Calculated properties

DFT-PBEsol predicts that orthorhombic Mo2InGaO8 (Imm2, no. 44) (+4.5% shear strain between [001] and [010]) has a D(E) averaged from about 0.4 eV below to about 0.4 eV above EF of 0.379 states/eV per atom, an electron spin polarization in an energy window around EF of 39.35 %, a largest local magnetic moment (spin contribution) of 0.547 Bohr magnetons, an elastic strain energy of 7.421 meV/atom and a shear stress τ of 4.688 GPa. DFT-r2SCAN predicts that triclinic HfNb3In2 (P1, no. 1) (-2% biaxial strain in the (001) plane) has a D(E) averaged from about 0.4 eV below to about 0.4 eV above EF of 0.702 states/eV per atom, an elastic strain energy of 11.09 meV/atom and a mean in-plane stress (negative in compression) of -4.707 GPa. DFT-r2SCAN predicts that rhombohedral Zr2Ti2Ru3N7 (R3m, no. 160) (-1% biaxial strain in the (0001) plane) has a D(E) averaged from about 0.4 eV below to about 0.4 eV above EF of 0.322 states/eV per atom, an elastic strain energy of 3.551 meV/atom and a mean in-plane stress (negative in compression) of -5.175 GPa. DFT (LDA) predicts that MnN (I4/mmm) (+2% biaxial strain in the (001) plane, other dimensions held) has a D(E) averaged from about 0.4 eV below to about 0.4 eV above EF of 0.690 states/eV per atom, a largest local magnetic moment (spin contribution) of 2.520 Bohr magnetons, a magnetocrystalline anisotropy K per atom (K > 0 for an easy axis) of 0.022 meV/atom, an E_MCA/V (easy axis positive) of 0.411 MJ/m³, an orbital magnetic moment μL of the most magnetic species of -0.001 Bohr magnetons and an elastic strain energy of 10.65 meV/atom. In the lab, unstrained MnN (θ, tetragonally distorted rocksalt, I4/mmm) shows an ordered moment of 3.3 μB (for Mn, 298 K, neutron powder diffraction). DFT-PBEsol predicts that BaSnCuSe3 (P21/m) (-1% biaxial strain in the (010) plane) has a D(E) averaged from about 0.4 eV below to about 0.4 eV above EF of 0.421 states/eV per atom, an elastic strain energy of 0.775 meV/atom and a mean in-plane stress (negative in compression) of -0.627 GPa. DFT-r2SCAN predicts that MnFeCo3Ni3 (Cccm) has a D(E) averaged from about 0.4 eV below to about 0.4 eV above EF of 0.658 states/eV per atom, an electron spin polarization in an energy window around EF of -55.41 % and a largest local magnetic moment (spin contribution) of 3.529 Bohr magnetons. OFR2 gives Y2Pt (Pnma) a D(E) averaged from about 0.4 eV below to about 0.4 eV above EF of 0.944 states/eV per atom. OFR2 predicts that orthorhombic Au3AgIn3Sb2 (C2221, no. 20) has a D(E) averaged from about 0.4 eV below to about 0.4 eV above EF of 0.354 states/eV per atom. rVV10 gives triclinic C4N5S3 (P-1, no. 2) (at 4.5 GPa) a D(E) averaged from about 0.4 eV below to about 0.4 eV above EF of 0.150 states/eV per atom. AM05 gives orthorhombic MoCoGe (Pnma, no. 62) (on the lattice of NbCoGe) a D(E) averaged from about 0.4 eV below to about 0.4 eV above EF of 0.910 states/eV per atom. AM05 gives Ta5V3N6 (C2/m) a D(E) averaged from about 0.4 eV below to about 0.4 eV above EF of 0.456 states/eV per atom. AM05 gives monoclinic Au8Zn3 (C2/m, no. 12) a D(E) averaged from about 0.4 eV below to about 0.4 eV above EF of 0.250 states/eV per atom. BEEF-vdW predicts that tetragonal Mn3Co4Ge (P4/mmm, no. 123) has a D(E) averaged from about 0.4 eV below to about 0.4 eV above EF of 0.671 states/eV per atom, an electron spin polarization in an energy window around EF of 68.15 % and a largest local magnetic moment (spin contribution) of 3.090 Bohr magnetons. v2-sregTM gives MgMnSn (P4/nmm) (no spin) a D(E) averaged from about 0.4 eV below to about 0.4 eV above EF of 1.202 states/eV per atom. vdW-DF-cx gives HfCoSi (Pnma) (+2.4% biaxial strain in the (001) plane) a D(E) averaged from about 0.4 eV below to about 0.4 eV above EF of 0.688 states/eV per atom. HISS+SOC gives monoclinic Ag2CuAu9 (C2/m, no. 12) (remark: doubtful) a D(E) averaged from about 0.4 eV below to about 0.4 eV above EF of 0.214 states/eV per atom. DFT-r2SCAN predicts that tetragonal Sc3IrRhPb (I4/mmm, no. 139) (I4/mmm order with 80% unlike pairs) has a D(E) averaged from about 0.4 eV below to about 0.4 eV above EF of 0.519 states/eV per atom and an energy relative to the I4/mmm ordering with 100% unlike pairs of 1.651 meV/atom. DFT (LDA) gives tetragonal Nb3As2 (P4/m, no. 83) a D(E) averaged from about 0.4 eV below to about 0.4 eV above EF of 0.595 states/eV per atom. SG4 gives rhombohedral CaLaIr3Rh (R-3m, no. 166) (on the lattice of SrCaIr3Rh) a D(E) averaged from about 0.4 eV below to about 0.4 eV above EF of 0.802 states/eV per atom. r²SCAN+rVV10+SOC gives orthorhombic Ta3Ti3WIr5 (Cmm2, no. 35) (at 5 GPa) a D(E) averaged from about 0.4 eV below to about 0.4 eV above EF of 0.597 states/eV per atom. AM05 gives cubic LaAg3O4 (Pm-3n, no. 223) a D(E) averaged from about 0.4 eV below to about 0.4 eV above EF of 0.336 states/eV per atom. DFT (LDA) gives monoclinic C16H8Br8GaS4Se8 (C2/c, no. 15) (-0.5% uniaxial strain along [001]) a D(E) averaged from about 0.4 eV below to about 0.4 eV above EF of 0.072 states/eV per atom. WC predicts that orthorhombic VMoSi (Pnma, no. 62) has a D(E) averaged from about 0.4 eV below to about 0.4 eV above EF of 0.822 states/eV per atom. DFT-r2SCAN predicts that orthorhombic BaCa2Zn11 (Immm, no. 71) (+2.25% shear strain between [001] and [100]) has a D(E) averaged from about 0.4 eV below to about 0.4 eV above EF of 0.330 states/eV per atom, an elastic strain energy of 0.721 meV/atom and a shear stress τ of 0.532 GPa.